Computed values

| formula | symmetry | case | theory | remark | result | measured |
|---|---|---|---|---|---|---|
| wurtzite AlAs | - | - | SevenNet-l3i5+D3(BJ) (machine-learned potential) | - | compression modulus 73 GPa | AlAs (zincblende, F-43m): bulk modulus = 77 GPa |
| GeSi2N4 | No. 74 | +2.4% uniaxial strain along [100], other dimensions held | DFT (PBEsol) | doubtful | strain energy per atom 9.080 meV per atom | - |
| LiAg3 | Cmmm | - | revPBE | doubtful: it relaxed to a cell whose proportions differ from the given one's by over 8% | E_f -0.12 eV per atom | - |
| Ru4PdNi3Si4 | No. 6 | -1% uniaxial strain along [010] | DFT (PBEsol) | - | volume per atom 12.2 Å^3/atom | - |
| ScInN2 | No. 166 | - | DFT (PBE) | - | min. optical phonon freq. at Γ (imag. as negative) 124.2 cm⁻¹; relative permittivity ε_r (electronic contribution, averaged over directions) 9.180 | - |
| La3TaO7 | No. 65 | -1% biaxial strain in the (001) plane | MACE-MPA-0 (machine-learned potential) | - | volume per atom 15.3 Å^3/atom | - |
| Ru2PtCoAl | No. 107 | - | DFT (PBEsol) | - | volume per atom 13.2 Å^3/atom | - |
| Ba2TiTaO6 | No. 123 | +2.4% biaxial strain in the (100) plane, other dimensions held | MACE-MPA-0 (machine-learned potential) | - | strain energy per atom 15.28 meV per atom; half-trace of the in-plane stress tensor (compression negative) 6.979 GPa | - |